DFT results

When the reaction NH2* + MeOH → OMe* + NH3 (surface group's replacement) on (10$\bar{1}$0) surface of GaN with one NH$_{2}$ group on each outermost gallium atom and one hydrogen atom on each outermost nitrogen atom (0.99 nm² supercell) is calculated with rev-vdW-DF2//r²SCAN+rVV10 (remark: not checked against measurements), the adsorption energy before reaction (negative if bound) is -0.61 eV, the reaction energy (from the separated reactants to the separated products) is -0.44 eV, the reaction energy (from the separated reactants to the adsorbed products, before desorption) is -0.62 eV and the desorption energy of the gaseous product is 0.18 eV.
We ran ωB97M-V//r²SCAN+rVV10 on the ligand transfer F* + TaCl5 → Cl* + TaFCl4, which hands Cl to a top La atom (originally bonded to 9 F) on (0001) LaF$_{3}$ (1.33 nm² surface cell) (remark: not checked against measurements; other bonds change too) and found that its adsorption energy before reaction (negative if bound) is -2.02 eV, its reaction energy (from the separated reactants to the separated products) is -0.54 eV, its reaction energy (from the separated reactants to the adsorbed products, before desorption) is -2.60 eV and its desorption energy of the gaseous product is 2.06 eV.
When the etch step (*O)2SiF2 + HF(g) → (*O)SiF3 + *OH (HF breaking the Si-O back bond, with a neighbouring group of the surface as the proton's relay; once the site has reacted with 1 HF) on amorphous SiO2 with 1.4 free OH per nm² (at the Si that starts bonded to F at 1.58, F at 1.58, O at 1.59 and O at 1.61 Å, whose 1.61 Å bond breaks, 1.45 nm² cell) is calculated with RPBE//r²SCAN+rVV10 (remark: not checked against measurements; one patch of a glass that a learned potential made; one site of one small amorphous model; the surface is metastable, as it has a lower form), the adsorption energy before reaction (negative if bound) is 0.05 eV.
We ran rev-vdW-DF2//r²SCAN+rVV10 on the reaction H2O(g) → OH* + H* (dissociative adsorption) at the two atoms of one dimer (bare Ge and bare Ge) on otherwise Cl-passivated Ge(001)-2×1 surface (2.56 nm² surface cell) (remark: not checked against measurements) and found that its adsorption energy before reaction (negative if bound) is -1.08 eV and its reaction energy (from the separated reactants to the product) is -0.98 eV.
When the reaction NH3(g) + Cl* → NH2* + HCl(g) (exchange with a surface group; the molecule's H atom bonds to the surface group's Cl atom, and the rest of the molecule stays on the surface) at a surface In atom on InN(0001) with co-adsorbed H on surrounding sites (H adatoms at 0.75 per surface atom, one of them on an adjacent In, 1.30 nm² cell) is calculated with r²SCAN+rVV10 (remark: not checked against measurements), the adsorption energy before reaction (negative if bound) is -1.82 eV and the reaction energy (from the separated reactants to the separated products) is 0.76 eV.
When the reaction OH* + H2O2 → OOH* + H2O (surface group's replacement) on hydroxylated monoclinic HfO2(-111), with 2.3 terminal OH and 2.3 bridging OH per nm² (1.31 nm² cell) is calculated with HSE06-D3(BJ)//r²SCAN+rVV10 (remark: not checked against measurements; includes a rearrangement of the surface; the reference surface relaxed to a lower form; the surface rearranged as it relaxed), the adsorption energy before reaction (negative if bound) is -1.52 eV.
When the ligand transfer O* + SiF4 → O-SiF3* + F*, which hands F to a top Ti atom (originally bonded to 5 O) on bare rutile TiO2(110) (1.15 nm² cell) is calculated with HSE06-D3(BJ)//r²SCAN+rVV10 (remark: not checked against measurements; sensitive to the slab's thickness), the adsorption energy before reaction (negative if bound) is -0.66 eV and the reaction energy (from the separated reactants to the product) is -1.62 eV.
When the ligand transfer F* + SiI4 → I* + SiFI3, which hands I to a top Li atom (originally bonded to 5 F) on LiF(100) (1.18 nm² cell) is calculated with RPBE//r²SCAN+rVV10 (remark: not checked against measurements), the adsorption energy before reaction (negative if bound) is 0.30 eV, the reaction energy (from the separated reactants to the adsorbed products, before desorption) is 1.11 eV and the reaction energy (from the separated reactants to the separated products, in the surface's lowest form found) is 0.14 eV.
We ran rev-vdW-DF2//r²SCAN+rVV10 on the reaction H(g) + SiH3* → SiH2* + H2(g) (abstraction by a radical) at a surface C atom on otherwise H-covered diamond(001)-2×1 (a neighbouring C bears H, 1.01 nm² cell) (remark: not checked against measurements) and found that its adsorption energy before reaction (negative if bound) is -0.06 eV, its reaction energy (from the separated reactants to the separated products) is -0.80 eV, its reaction energy (from the separated reactants to the adsorbed products, before desorption) is -0.85 eV and its desorption energy of the gaseous product is 0.05 eV.
We ran r²SCAN+rVV10 on the reaction O-H* + Hf(NMe2)4 → O-Hf(NMe2)3* + HNMe2 (first ligand exchange) on wurtzite ZnO(10$\bar{1}$0), hydroxylated with 3.0 nm⁻² terminal OH, 3.0 nm⁻² bridging OH and 3.0 nm⁻² H$_{2}$O (1.34 nm² surface cell) (remark: not checked against measurements) and found that its adsorption energy before reaction (negative if bound) is -1.64 eV, its reaction energy (from the separated reactants to the separated products) is -1.68 eV, its reaction energy (from the separated reactants to the separated products, at the best site found) is -1.74 eV and its reaction energy (from the separated reactants to the adsorbed products, before desorption) is -1.77 eV.
We ran HSE06-D3(BJ)//r²SCAN+rVV10 with a ωB97M-V cluster correction on the etch step (*N)2(*NH)SiF + COF2(g) → (*N)2SiF2 + *NH(COF) (COF2 breaking the Si-N back bond (to *NH)) on F/NH-terminated β-Si$_{3}$N$_{4}$(0001) (6.0 F/nm², 6.0 NH/nm²) (1.50 nm² surface cell) (remark: not checked against measurements) and found that its adsorption energy before reaction (negative if bound) is -0.29 eV and its reaction energy (from the separated reactants to the product) is 1.68 eV.
When the reaction SiHCl3(g) → SiCl3* + H* (dissociative adsorption) at facing atoms of two dimer rows (bare Si and bare Si) on (2×1) reconstruction of clean Si(001) (2.36 nm² supercell) is calculated with rev-vdW-DF2//r²SCAN+rVV10 (remark: not checked against measurements; a bare dimer is flat rather than buckled in some state), the adsorption energy before reaction (negative if bound) is -0.46 eV and the reaction energy (from the separated reactants to the product) is -1.87 eV.
We ran HSE06-D3(BJ)//r²SCAN+rVV10 on the etch step *TiF3 + HF(g) → *TiF3-F + H (on 1 O), where F is shared with Ti, Sr and Sr (HF splitting its H-F bond; once the site has reacted with 3 HF) on bare tetragonal SrTiO3(001), TiO2-ended (1.21 nm² cell) (remark: not checked against measurements) and found that its adsorption energy before reaction (negative if bound) is -0.91 eV.
We ran RPBE//r²SCAN+rVV10 on the reaction O-TaCl4* + H2O → O-TaCl3(OH)* + HCl (co-reactant's ligand exchange; following O-H* + TaCl5 → O-TaCl4* + HCl; the grafted Ta is bonded to one O and two OH of the surface) on hydroxylated α-Al$_{2}$O$_{3}$(0001), with 15.3 bridging OH per nm² (1.37 nm² supercell) (remark: not checked against measurements) and found that its adsorption energy before reaction (negative if bound) is -0.29 eV, its reaction energy (from the separated reactants to the separated products) is 0.05 eV and its reaction energy (from the separated reactants to the separated products, at the best site found) is -0.02 eV.
We ran r²SCAN+rVV10 on the ligand transfer Cl* + Hdmae → dmae* + HCl (dmae = 2-dimethylaminoethoxide), which hands dmae to a top Cu atom (originally bonded to 3 Cl) on (110) CuCl (1.60 nm² surface cell) (remark: not checked against measurements; other bonds change too; the whole slab distorted, so it may not be the real surface) and found that its adsorption energy before reaction (negative if bound) is -1.19 eV.
We ran HSE06-D3(BJ)//r²SCAN+rVV10 on the ligand transfer F* + Ga(CH3)3 → CH3* + GaF(CH3)2, which hands CH3 to a top Hf atom (originally bonded to 6 F) on amorphous HfF$_{4}$ (1.39 nm² surface cell) (remark: not checked against measurements; one site of one small amorphous model) and found that its adsorption energy before reaction (negative if bound) is -0.90 eV, its reaction energy (from the separated reactants to the separated products) is 0.91 eV, its reaction energy (from the separated reactants to the adsorbed products, before desorption) is -0.90 eV and its desorption energy of the gaseous product is 1.81 eV.